## α-cristobalite SiO$_2$(101) with a surface fluorine density of 4.9 nm⁻², etch step (*O)3SiF + CF4(g) → (*O)2SiF2 + *OCF3 (CF4 breaking the Si-O back bond), 1.63 nm² cell
HSE06-D3(BJ)//r2SCAN+rVV10 results
calculated electronic band gap of the thin slab prior to the step, with surface states included: 8.23 eV
E$_{HOMO}$ − E$_{vac}$ of the slab before reaction: -10.3 eV
energy of the lowest unoccupied state of the initial slab, referenced to vacuum: -2.07 eV
calculated thin-slab bandgap (transition state, surface states included): 3.52 eV
calculated bandgap of the thin slab with surface states in the adsorbed-product configuration: 8.27 eV

## isolated Ru atom on free-standing monolayer 1H-MoS$_2$ stretched biaxially by 2%, with two closest-spaced S vacancies on opposite faces
RPBE on r2SCAN+rVV10 geometries results
remark: not checked against measurements; assumes that the spin changes freely; leaving the opening costs more
cross-layer diffusion barrier starting at the landing site: 1.64 eV

## amorphous indium gallium zinc oxide with an atomic ratio of In:Ga:Zn = 3:1:1, O atom (bonded to 2 In and 2 Zn; to 2 In and 1 Zn without the defect; 3.56 Å from the defect) at an O vacancy (charge 0; the missing O was bonded to 2 In and 1 Zn; nearest metals In at 1.7 Å, Zn at 1.8 Å, In at 1.9 Å, In at 3.3 Å and Zn at 3.3 Å)
HSE06 on r2SCAN geometries results
remark: such values missed their lab check; a learned potential made the glass; it may ionize in a larger cell; includes a lasting rearrangement of the glass
C_Q (e²qQ/h) of ¹⁷O: 2.79 MHz

## amorphous ternary oxide containing indium and gallium in a mole ratio of 2 to 1, O atom (bonded to 4 In; 2.59 Å from the defect) at interstitial H (charge -1; as H on metal; nearest metals In at 1.9 Å, In at 1.9 Å, Ga at 2.5 Å, Ga at 2.6 Å and In at 3.2 Å)
DFT-r2SCAN results
remark: such values missed their lab check; a learned potential made the glass; usually not the lowest form at this charge; includes a lasting rearrangement of the glass
C_Q (e²qQ/h) of ¹⁷O: -1.98 MHz
EFG asymmetry parameter η: 0.60

## thermal ALD of NiSi2 on Si-terminated NiSi2(111) from Ni(tmeda)Cl2, then SiH4, then H2, doses: 10 Pa for 2 s then 100 Pa for 10 s then 100 Pa for 10 s, with 5 s purges, tmeda: tetramethylethylenediamine
a mean-field microkinetic model on r2SCAN+rVV10//rev-vdW-DF2 (worse than guessing on published processes) results
remark: this model missed its lab check; growth from the precursor alone may be false; the model has no sink for the precursor's carbon, so any that stays limits growth; some by-products' volatility is assumed; the precursor may be bound too weakly, as this method favours another spin; saturation is unsure, as dense layers rebuild the surface; self-limited growth; the amount may depend on the film's assumed reach
net areal density of Ni atoms added per cycle at 400 °C: 11 atoms/nm²
net areal density of Si atoms added per cycle at 400 °C: 22 atoms/nm²

## gaseous PFCl, name: chlorofluorophosphorus
B2GP-PLYP-D3(BJ)//ωB97X-D3(BJ) results
remark: not checked against measurements
vertical ionization energy: 8.92 eV
adiabatic ionization energy (AIE): 8.71 eV
EA_v: 0.85 eV
adiabatic EA: 1.12 eV
vertical detachment energy of the anion: 1.33 eV

## CsCl-type RuAl(110) capped with a thin melt-quenched TiN layer, layer of 44 atoms per nm², mean of 2 samples, 101 Å² surface cell
DFT-r2SCAN results
remark: a learned potential made the layer
average interfacial Al-Ti bond length (added atoms to substrate): 2.85 Å
average interfacial Ru-N bond length (added atoms to substrate): 2.12 Å
average interfacial Ru-Ti bond length (added atoms to substrate): 2.91 Å

## complex formed between HfI$_4$ and SiCl(OSiH$_3$)$_3$ in the gas phase before they react to yield HfClI$_3$ and SiI(OSiH$_3$)$_3$, singlet; second reactant: a molecular model of a chloride; surface modeled: silica
PBE0-D3(BJ)//ωB97X-D3(BJ) results
remark: not checked against measurements
H − H(separated reactants) at 298 K: -37.4 kJ mol⁻¹

## amorphous ternary oxide containing indium and gallium in a mole ratio of 3 to 1, O atom (bonded to 3 In and 1 Ga; to 4 In without the defect; 3.00 Å from the defect) at an O vacancy holding one H (charge -1; as H on metal; the missing O was bonded to 3 In and 1 Ga; nearest metals In at 2.0 Å, Ga at 2.1 Å, In at 2.5 Å, In at 3.3 Å and In at 3.6 Å)
LAK on r2SCAN geometries results
remark: such values missed their lab check; a learned potential made the glass; it may ionize in a larger cell; metals trap two of the electrons, and in HSE06 such forms are almost never as stable as charge +1; includes a lasting rearrangement of the glass
C_Q (e²qQ/h) of ¹⁷O: 2.29 MHz

## dissociation of adsorbed HCl into adsorbed Cl and H on Ir(111)
RPBE//rev-vdW-DF2 results
remark: the reactant is unbound in this method, so this means little
activation energy from the adsorbed reactant: 0.06 eV

## β-ZrF4(100), ligand transfer F* + AlCl2(CH3) → Cl* + AlFCl(CH3), which hands Cl to a top Zr atom (originally bonded to 6 F), 1.54 nm² cell
HSE06-D3(BJ)//r2SCAN+rVV10 results
remark: not checked against measurements
reactant adsorption energy before reaction (negative means binding): -1.65 eV
ΔE (separated reactants → separated products): 0.01 eV
ΔE from separated reactants to adsorbed products, prior to desorption: -1.80 eV
desorption energy (E$_{des}$) of the gas-phase product: 1.81 eV

## the gas-phase reaction MoOF → MoF + O
rev-vdW-DF2//PBE0-D3(BJ) results
remark: not checked against measurements
reaction enthalpy Δ$_r$H at T = 298 K: 703.7 kJ mol⁻¹

## β-silicon nitride in #176, Zr-for-Si substitution (Zr$_{\mathrm{Si}}$), net spin 1 μB at charge -1 and 0 μB at charge -2
r2SCAN + one-dimensional multiphonon theory with HSE06 coupling results
remark: such values missed their lab check badly, and real capture can be far faster
direct multiphonon electron capture cross-section at 300 K, charge state -1: 3.6e-18 cm²

## Ti3Rh5 in Pbam, r2SCAN structure, axes c < a < b
r2SCAN + spin-orbit coupling + Boltzmann transport with a constant mean free path results
remark: the same calculation in r2SCAN missed its lab check
apparent charge-carrier density from the modulus of the mean Hall constant at 295 K: 1.91 ×10²² cm⁻³
Hall mobility μ$_H$ at 295 K per nanometer of mean free path: 1.72 cm²/Vs

## the reaction SiHBr2* → SiBr2* + H* on Si/Ti-terminated C54-TiSi2(131) (axes a < b < c)
RPBE//rev-vdW-DF2 results
remark: a reactant or product has no intact minimum
activation energy from the adsorbed reactant: 0.63 eV

## the gas-phase dissociation ReF6 → ReF5 + F
r2SCAN-D4//ωB97X-D3(BJ) results
remark: not checked against measurements
bond dissociation energy at 0 K: 4.46 eV